DFT results

| Compound | System | Functional | Remark | Shortest bond length between an Si atom of the adsorbate and an W atom of the surface [Å] |
|---|---|---|---|---|
| SiH2Cl2 on bare WC(0001) (W termination) | adsorbed without dissociation, 1.14/nm² | vdW-DF2 | at best metastable, as a reacted form is lower in r2SCAN+rVV10 | 2.57 |